Calculated properties

Compound  Symmetry  System  Method  Remark  Result
ScBr₂I  #12  -  r2SCAN meta-GGA  doubtful  directional harmonic mean hole mass ⟨1/mh*⟩⁻¹ 0.843 m0
SrPdCu₄  #187  under biaxial strain of -1.5% in the (0001) plane  PET-MAD-S 1.6 (machine-learned potential)  -  atomic volume 15.9 Å3/atom
CsKMoBr₆  #216  same cell size and shape as CsKUBr₆  PBEsol+SOC  -  DOS within ~0.2 eV of EF 0.678 states/eV per atom; maximum atom-resolved spin moment 1.638 Bohr magnetons; largest single-atom μ_orb (magnitude) 0.177 Bohr magnetons
Cu4Ca2SiGeS8  Amm2  -  DFT (PBEsol)  -  E_f -0.84 eV/atom